Calculated properties

Crystal & Symmetry & Case & Theory & Remark & Result \\
\hline
amorphous indium gallium zinc oxide with an atomic ratio of In:Ga:Zn = 2:1:3 & - & Ga atom (bonded to 4 O; to 5 O without the defect; 3.50 Å from the defect) at an O vacancy (charge +2; the missing O was bonded to 2 In and 1 Zn; nearest metals Zn at 2.4 Å, Zn at 2.6 Å, In at 2.7 Å, In at 3.0 Å and In at 3.1 Å) & LAK on r2SCAN geometries & such values missed their lab check; a learned potential made the glass & ⁷¹Ga quadrupole coupling C_Q (eQV_zz/h) -13.6 MHz \\
antipolar orthorhombic (Pbca) ZrO2 with Nb on 6.25% of the cation sites and N on 3.12% of the anion sites & - & stress-free, one quasi-random Zr30Nb2O62N2 cell & r2SCAN+rVV10 & not checked against measurements & shortest cell edge in the pseudocubic setting 5.023 Å; second-longest pseudocubic lattice parameter 5.078 Å; longest pseudocubic lattice parameter 5.255 Å \\
ordered Hf0.5Zr0.5O2 & Pc & pair made of hydrogen in an interstitial position and aluminum replacing zirconium, net spin 1 μB at charge +1 and 0 μB at charge 0 & r2SCAN & the same atoms are lower as another defect; one charge would lose its carrier to a band; the host also self-traps holes; from an extrapolated curve; such barriers missed their lab check, and real ones can be far lower & height of the crossing point above the initial-state minimum in the configuration coordinate diagram, hole capture at q = 0 0.36 eV; Marcus hole-capture barrier, q = 0 0.38 eV \\
gaseous CF2I2 & - & name: difluorodiiodomethane & binary-encounter-Bethe (BEB) theory on G0W0 levels//ωB97X-D3(BJ) & not checked against measurements & Maxwellian-averaged ionization rate coefficient at an electron temperature of 2 eV 5.2e-16 m³/s; Maxwellian-averaged ionization rate coefficient at an electron temperature of 3 eV 4e-15 m³/s; Maxwellian-averaged ionization rate coefficient at an electron temperature of 5 eV 2.3e-14 m³/s; Maxwellian-averaged ionization rate coefficient at an electron temperature of 10 eV 1.1e-13 m³/s \\
H2O adsorbate on Mo(110) precovered with acetylacetonate (acac) at an areal density of 2.3 nm⁻² & - & 1.75 nm² cell, acac: acetylacetonate & RPBE//rev-vdW-DF2 & the same calculation in rev-vdW-DF2 missed its lab check on clean surfaces; the layer has a lower arrangement that the search missed & adsorbate binding energy (negative = attractive) -0.29 eV \\
In-Ga-O in the amorphous phase (In:Ga at. ratio 1:5) & - & O atom (bonded to 2 In and 1 Ga at 1.93 to 2.13 Å), defect-free, quenched sample 7 & r2SCAN with semicore states & such values missed their lab check; a learned potential made the glass; the sign means little, as η is near 1 & ¹⁷O quadrupolar coupling constant C_Q -5.18 MHz \\
one Al atom adsorbed on the Ag(111) slab with an applied equibiaxial tensile strain of 3% & - & - & r2SCAN+rVV10 & - & nearest Ag neighbor distance at the minimum-energy binding site 2.54 Å; height above the topmost atom of the clean surface at the most stable adsorption site 1.76 Å; Bader charge in the ground-state adsorption site 0.84 e; adatom local spin magnetic moment, magnitude, by Hirshfeld analysis at the energetically most favourable site 0.00 Bohr magnetons; E_hcp − E_fcc 0.014 eV \\
monoclinic ZrO2 & P2_1/c & pair made of yttrium replacing zirconium and fluorine replacing oxygen, charge -1, spin 1/2, on the O site with 3 Zr at a mean 2.09 Å, about C1 symmetry, nucleus: Zr with 7 O at 2.08 to 2.26 Å, 3.24 Å from the atom with the most spin & PBEsol on HSE06 geometries & - & Voronoi atomic spin population ρ 0.144 electrons \\
reaction SiH3N(CH3)2* → N(CH3)2* + SiH3* on Co/Si-terminated CoSi(100) precovered with 1.9 (EtCp) per nm² & - & 1.56 nm² cell & rev-vdW-DF2 & this method missed its lab check on clean surfaces' barriers; only an estimate, as no saddle converged; the clean surface's cell may differ in width & transition-state destabilization relative to the clean surface, both energies referenced to the gas (positive = less stable) 0.44 eV \\
amorphous indium gallium zinc oxide with an atomic ratio of In:Ga:Zn = 1:1:2 & - & Ga atom (neighbours O at 1.83, 1.86 and 1.88 Å; H at 1.61 Å; nearest metal Ga at 3.05 Å; 1.61 Å from the defect) at an O vacancy holding two H (charge 0; as two H on metals; the missing O was bonded to 1 Ga and 2 Zn; nearest metals Ga at 1.9 Å, Zn at 1.9 Å, Zn at 2.1 Å, Zn at 3.1 Å and Ga at 3.3 Å) & r2SCAN ΔSCF & not checked against measurements; a learned potential made the glass & Ga 2p chemical shift in binding energy, referenced to the average of all Ga sites in the defect-free film 0.12 eV \\
monoclinic (P21/c) HfO2 with La on 6.25% of the cation sites and Ta on 6.25% of the cation sites & - & clamped to the polar phase's (001) plane at 0% biaxial strain, in its own lowest orientation, one quasi-random Hf28La2Ta2O64 cell & HSE06 on r2SCAN+rVV10 geometries & not checked against measurements & total energy relative to the ferroelectric orthorhombic (Pca2_1) film -38.4 meV per formula unit \\
OsAl & Pm-3m & pair made of an osmium vacancy and carbon in an interstitial position & RPBE & not checked against measurements & ΔEf relative to the most stable C site (Os-rich limit set by E_f = 0 for a native defect) 1.62 eV; ΔEf relative to the most stable C site (Al-rich limit set by E_f = 0 for a native defect) 0.64 eV; formation energy relative to the most stable C site, at the midpoint of the chemical potential range 1.13 eV \\
P6_3mc InN with a substitutional Ge_In concentration of 8.9×10²⁰ cm⁻³ (2.78% of In sites) & - & periodic array of neutral dopants, at the undoped r2SCAN lattice, no spin-orbit coupling & LAK on r2SCAN geometries & not checked against measurements & height of the Fermi level above the conduction band bottom 1.523 eV \\
Si vacancy near the HfO2/Si(001) interface & - & 0.3 Å into the Si from interface 2, the lower (001) face of Si against HfO2, at a site bonded to 2 O + 2 Si & HSE06 & one site in one model & net magnetic moment (spin only) in charge state -1 1 Bohr magnetons; shortest O-O distance across the vacancy in charge state -1 2.73 Å; peak single-atom spin from Hirshfeld population analysis, on Si, in the -1 charge state 0.23 Bohr magnetons \\
aqueous species Au(C3H3N2)2⁻ & - & linear, singlet, ligand bound by 2 ring N; ligand, in any protonation state: pyrazole & ωB97M-V/SMD//B3LYP-D4 with no outer waters & - & Wiberg bond index (WBI) for Au–N(ligand ring) 0.42 \\
4H-SiC & - & pair made of a carbon vacancy and magnesium replacing silicon, 4H polytype, charge -2, on the C site with 4 Si at 1.88 to 1.90 Å and the Si site with 4 C at 1.88 to 1.89 Å, atom: Si with 3 C at 1.90 to 1.93 Å, 1.9 Å from the defect & HSE06 ΔSCF on r2SCAN geometries & such values missed their lab check; the frozen core may make Si's shifts 10 to 20% too large & Si 2p core-level shift relative to the same site in the perfect crystal -2.05 eV; Si 2p core-level binding energy shift relative to the average over Si sites in the perfect crystal -2.03 eV \\
bare Ge(001)-2×1 & - & band of the antisymmetric Ge-H stretch of GeH3 bonded to Ge (2 modes per cell) at the reacting site after the step GeH4(g) → GeH3* + H* (at the two atoms of one dimer (bare Ge and bare Ge)), 2.6 nm² cell & r2SCAN+rVV10 & the product may have lower forms & ω_harm (lowest mode of the band) 2135 cm⁻¹; upper end of the band's harmonic frequency range 2143 cm⁻¹ \\
Si0.5Ge0.5(100)-(2×1), with one H on each dimer atom & - & etch step (*Ge)2(*SiH)Ge• + CH2F2(g) → (*Ge)2(*SiH)GeF + CH2F(g) (the dangling bond taking F from CH2F2), 1.22 nm² cell & RPBE//r2SCAN+rVV10 & not checked against measurements; one random arrangement of the alloy & adsorption energy of the pre-reaction complex (negative if exothermic) 0.17 eV; ΔE (separated reactants → separated products) 0.42 eV; ΔE_rxn from isolated reactants to adsorbed products (before desorption) 0.57 eV; desorption energy of the gas-phase product -0.16 eV \\
HfB2 & P6/mmm & diffusion of interstitial chlorine, at the highest saddle for diffusion in three dimensions, Cl next to 2 B & r2SCAN & - & lower Cl vibrational frequency ħω normal to the jump path in a rigid host lattice 70 meV; ħω of Cl (stiffer of two modes perpendicular to the path, fixed host) 71 meV \\
the reactant complex of the gas-phase protolysis Ti(CH3O)Br3 + CH3OH → Ti(CH3O)2Br2 + HBr & - & singlet & ωB97X-D3(BJ) & - & S − ΣS(free reactants) at 298 K, 1 bar -163.0 J/(mol K); sum of Hirshfeld atomic charges Σq over the fragment from reactant 1 -0.20 e \\
Sc on Al's site near the interface of amorphous Al2O3 on amorphous InGaZnO4 & - & 0.5 Å into the amorphous Al2O3 from interface 2, at a site bonded to 4 O & HISS & one site in one model; shallow levels aren't counted & stable charge q between the valence and conduction band edges of a-InGaZnO4 0.00 e \\
Si2N2O & Cmc21 & vanadium (V, which isn't a vacancy) on Si's site, charge -2, spin 3/2, about C1 symmetry, nucleus: V with 1 O at 1.92 Å and 3 N at 2.04 to 2.05 Å, part of the defect and with the most spin & DD-PBE0 on HSE06 geometries & not checked against measurements & ⁵¹V nuclear quadrupole coupling constant (NQCC) 7.99 MHz \\
amorphous indium gallium zinc oxide with an atomic ratio of In:Ga:Zn = 10:1:1 & - & In atom (bonded to 6 O; 3.91 Å from the defect) at an O vacancy with one H 2.5 Å away (charge -1; as H on metal; the missing O was bonded to 2 In and 1 Ga; the metals nearest to the vacant site are In at 1.4 Å, Ga at 1.6 Å, In at 2.2 Å, In at 3.2 Å and In at 3.5 Å) & r2SCAN & such values missed their lab check, which had only other elements; a learned potential made the glass; metals trap two of the electrons, and in HSE06 such forms are almost never as stable as charge +1; the sign means little, as η is near 1 & indium-115 quadrupolar coupling C_Q -142 MHz; asymmetry ηQ of the quadrupole coupling tensor 0.96 \\
PtAl2 & Fm-3m & fluorite-type structure, in shear on (111) along [1-10], other stresses relaxed & r2SCAN & past the first instability in r2SCAN & relative volume change at 10.5% shear strain -0.2 %; relative volume change at 11.4% shear strain -0.3 %; relative volume change at 12.2% shear strain -0.3 %; relative volume change at 14% shear strain -0.6 % \\
TiSi2 & Cmcm & free-standing 2.93 nm thick (010) film, 21 atomic layers, both faces Si-terminated and cut 1.99 Å above the next Ti layer & PBEsol on rescaled r2SCAN geometries & not checked against measurements & energy per atom relative to the bulk crystal at 0 K (excess atoms referenced to diamond-structure Si) 0.102 eV atom⁻¹; surface energy per nominal area at 0 K (excess atoms referenced to diamond-cubic Si) 1.72 J m-2 \\
amorphous indium gallium zinc oxide with an atomic ratio of In:Ga:Zn = 3:1:2 & - & metal atom (of those within 4 Å) whose 1s level changes most at interstitial H (charge +1) & r2SCAN ΔSCF & not checked against measurements; a learned potential made the glass; without the cell's charged background, about 0.2 eV higher per unit of positive charge; some sites aren't minima in HSE06; some sites include a lasting rearrangement of the glass & lowest In 3d chemical shift from the mean indium binding energy in the defect-free film (11 sites where the atom is indium) -0.36 eV; In 3d BE shift vs. the defect-free film's In mean (highest of 11 sites occupied by In) 0.58 eV; In 3d core-level shift (CLS) averaged over the 5 sites with 5 O as bonded neighbours and referenced to the mean In binding energy in the defect-free film 0.17 eV \\
Ge-Si bond oxidation in an aqueous medium with H2O2 as the oxidizing agent (SiGe represented by a Ge(SiH3)(OH)2-SiH3 cluster) & - & 6 further explicit waters, etchant at 1 mol/L, multistep oxidation & ωB97M-V/C-PCM//B3LYP-D4 & this method missed its lab check; no saddle was found, so a constrained structure stands in for it & Gibbs energy ΔG of the Ge–Si bond-breaking transition state TS3 at 25 °C referenced to infinitely separated reactants 45.1 kJ/mol \\
intermediate in the aqueous oxidation of the Si-C bond of Si(OH)F2-CH2SiH3 (a cluster model of SiC or SiCO) by H2O2 & - & 3 further explicit waters, etchant at 1 mol/L, multistep oxidation; at this point: adduct & B3LYP-D4/C-PCM & - & r(Si–C_leaving) 1.863 Å \\
the reaction CH3OH* → CH3O* + H* on Ir(211) precovered with 1.6 hfac per nm² & - & 1.82 nm² cell, hfac: hexafluoroacetylacetonate & optB88-vdW//rev-vdW-DF2 & the same calculation in rev-vdW-DF2 missed its lab check on clean surfaces' barriers; the clean surface's cell may differ in width & transition-state destabilization relative to the clean surface, both energies referenced to the gas (positive = less stable) -0.27 eV \\
ferroelectric LiNbO3 & R3c & silver replacing niobium, with the pure elements as reservoirs & HSE06 & a hybrid suits this metal reservoir poorly; not checked against measurements & formation energy at the VBM for charge state -1 15.52 eV; formation energy at the VBM for charge state -2 17.28 eV; formation energy at the VBM for charge state -3 19.55 eV; formation energy at the VBM for charge state -4 22.45 eV \\
ZnO (P63mc) with Ti on 6.25% of the Zn sites (2.6×10²¹ cm⁻³) & - & periodic array of neutral dopants, at the undoped r2SCAN lattice, site symmetry m, no spin-orbit coupling & r2SCAN & not checked against measurements; another form is close in energy, and other methods may prefer it & height of the Fermi level above the conduction band bottom 1.687 eV \\
As2Se3 (amorphous) & - & reaction As-As + HCl → As-Cl + H-As of one molecule with one As-As bond, at one 2.53 Å bond picked for a low product, with the attacked As bonded to 2 Se and 1 As, and the leaving As to 1 Se and 2 As at angles of 85° and 95° to the bond & rev-vdW-DF2 on r2SCAN+rVV10 geometries & barely checked against measurements; a learned potential made the glass; probably about 0.2 eV too low, to judge by coupled cluster on molecules & saddle-point energy (isolated molecule + pristine glass taken as zero) 1.12 eV; ΔE‡ relative to the molecule's lowest minimum beside the bond 1.10 eV \\